Simulation summary

Q: What does HSE06 on r2SCAN geometries give for an O atom (bonded to 2 In and 1 Ga; 2.74 Å from the defect) at an O vacancy (charge +2; the missing O was bonded to 1 In and 2 Ga; nearest metals Ga at 2.3 Å, Ga at 2.4 Å, In at 2.4 Å, Ga at 3.1 Å and Ga at 3.1 Å) in amorphous indium-gallium oxide (2:1 In:Ga) (remark: such values missed their lab check; a learned potential made the glass; the structure isn't a minimum in HSE06; includes a lasting rearrangement of the glass)?
A: The quadrupole coupling C_Q of ¹⁷O is 6.04 MHz.

Task: estimate the RPBE on r2SCAN geometries result for shear displacement of 1/3[1-100] across the (0001) slip plane in Hf (space group #194) (remark: not checked against measurements).
Answer: unstable stacking fault energy (relaxed only along the normal) 434 mJ/m² and fault energy after the whole slip (relaxed only along the normal) 292 mJ/m²